We ran r2SCAN meta-GGA on ruthenium at an interstitial site in m-hafnia (overall spin moment 0 μB when the defect charge is 0, 1 μB when it is -1, metastable arrangement when it is 0) (remark: a lower electronic state was found; one charge is never the lowest (negative U); such values missed their lab check) and found that its Franck–Condon shift dFC in charge state 0, from the geometry of charge state -1 is 1.49 eV, its Huang–Rhys factor on the q = 0 potential energy surface, starting from the q = -1 structure is 42, its 1D effective phonon energy ħΩ, charge 0, 0/-1 CCD is 31 meV and its 1D effective phonon energy ħΩ, charge -1, 0/-1 CCD is 24 meV.